## Sr₄SiAs₄ [I4̄2m, #121]
r2SCAN+rVV10 results
energy of formation: -1.19 eV/atom

## BiSbO₂I₂ [Cm, #8]
r2SCAN meta-GGA results
energy of formation: -0.98 eV/atom

## CaCl2-type PtO₂
HSE06 hybrid DFT results
energy of formation: -0.48 eV/atom
experiment: PtO2 (phase not stated): formation enthalpy -134 kJ/mol, or -0.464 eV/atom (298 K)

## Ag₇O₈ [Fm3̄m, #225]
r2SCAN meta-GGA results
energy of formation: -0.10 eV/atom

## AuRb [P6₃/mmc, #194]
r2SCAN meta-GGA results
energy of formation: -0.32 eV/atom

## Cd₅Au₃ [I4/mcm, #140]
r2SCAN meta-GGA results
energy of formation: -0.21 eV/atom

## Ga₂CaTe₄ [P4̄2m, #111]
r2SCAN+rVV10 results
energy of formation: -0.67 eV/atom

## BaTh2Se4S2 [Immm]
r2SCAN+rVV10 results
energy of formation: -1.96 eV/atom